Crystal, Symmetry, Case, Theory, Remark, Result
Ni6GaAl5, Cmmm, "(010) surface, 18.3 Å film", HSE06, -, electronic DOS in a window of about ±0.2 eV centered on the Fermi energy 0.313 states/eV per atom
orthorhombic O2 V1, "Pbca, orthorhombic", -, BEEF-vdW, -, net magnetic moment μ 0.33 μB/atom
(100) orthorhombic Ga1 In1 P1 Sb1 surface, "Pmm2, orthorhombic", 14.7 Å film, PET-OMAD-S (machine-learned potential), -, surface energy 0.41 J m⁻²
MgSc2Br6, C2/m, -, rVV10, -, electronic DOS in a window of about ±0.4 eV centered on the Fermi energy 0.528 states/eV per atom
L12 Pt3Sn, Pm-3m, "Ru substituting for Sn, 1 in 8", r2SCAN, -, cell parameter a 4.016 Å; mean distance between the dopant and its 12 nearest neighbours 2.805 Å; lattice volume change on a per-atom basis -0.670 %
cubic Ba4 La1 O12 Sn3, "Im3̄m, cubic", "germanium atom occupying a tin lattice site (Ge_Sn), 1 in 6", optPBE-vdW, -, electronic DOS in a window of about ±0.4 eV centered on the Fermi energy 0.576 states/eV per atom
tetragonal Ca2 Pd2 Sr1, "P4/mbm, tetragonal", -, PBEsol, -, heat of formation -0.51 eV atom⁻¹
cubic B1 C4 Cu1 N4, "P4̄3m, cubic", "fluorine atom occupying a nitrogen lattice site (F_N), 1 in 16", r2SCAN, doubtful: it includes the strain energy of another functional's geometry, substitution energy 1.27 eV